{"compound": "WSi2 (C11b), (334)[1-10] symmetric tilt grain boundary", "method": "DFT-r2SCAN", "remark": "not checked against measurements", "work of separation [J m-2]": 3.17}